{"formula": "[ReO₃Cl(H₂O)₂] species in an aqueous medium", "case": "distorted octahedron, spin multiplicity 1", "xc": "B3LYP-D4/C-PCM with no outer waters", "Re-Cl distance [Å]": 2.447, "shortest bond length from Re to oxo [Å]": 1.710, "longest bond length from Re to oxo [Å]": 1.722, "r_min(Re–O_water) [Å]": 2.287, "Re–H2O bond length (max) [Å]": 2.293}